## In6P2As3Sb (P-4m2), neutral indium-on-arsenic antisite defect (site 2 of 2), 24-site supercell
GGA-PBEsol results
remark: doubtful
net magnetic moment of the simulation cell (spin only): 0.392 μ_B
largest atomic spin magnetic moment: 0.054 μ_B

## LaRuCoB2 (I-4m2), (100) slab, film 5.6 angstroms in thickness
BEEF-vdW results
remark: doubtful: it includes the strain energy of another functional's geometry
γ_surf: 2.18 J m-2

## Sc3AgAl3Ge2 (P-62m)
vdW-DF3-opt2 results
DOS near EF (about ±0.2 eV): 0.563 states/eV per atom

## Y5PtZn4 (P4/mmm), (101) surface, 3.5 Å film
HSEsol results
DOS near EF (about ±0.2 eV): 0.930 states/eV per atom